Simulation summary

ScPTe (space group Pmm2)
functional: r2SCAN+rVV10
Sc-site Vzz: 2.01 ×10²¹ V/m²
EFG asymmetry parameter η at the Sc site: 0.14
absolute value of eQV_zz/h at the scandium nucleus: 10.7 MHz
Sc NQR frequency ν_NQR (highest line): 2.29 MHz
Te-site Vzz: -9.61 ×10²¹ V/m²
EFG asymmetry parameter η at the Te site: 0.93

SrLa2Ga6 (space group P6/mmm)
functional: r2SCAN meta-GGA
Sr-site Vzz: 1.33 ×10²¹ V/m²
EFG asymmetry parameter η at the Sr site: 0.00
absolute value of eQV_zz/h at the strontium nucleus: 9.80 MHz
Sr NQR frequency ν_NQR (highest line): 1.63 MHz
La-site Vzz: 2.79 ×10²¹ V/m²
EFG asymmetry parameter η at the La site: 0.00